{"compound": "a 2-atom Sb cluster on bare rutile TiO2(110)", "system": "unreacted with the surface", "method": "rev-vdW-DF2", "remark": "the same calculation in r2SCAN+rVV10 missed its lab check; depends on the slab's thickness", "heaped or upright form energy, taken relative to the flat-lying form [eV]": 0.52}
{"compound": "amorphous Si2N2O", "system": "reaction Si-O + H2S → Si-SH + H-O of one molecule with one Si-O bond, lowest found in a search over such bonds", "method": "PBE0-D3(BJ) on r2SCAN+rVV10 geometries", "remark": "the same calculation in r2SCAN+rVV10 missed its lab check on reaction energies; a learned potential made the glass; the attacked bond doesn't fully break", "reaction energy relative to the gas-phase molecule and the pristine glass (negative = exothermic) [eV]": -0.24}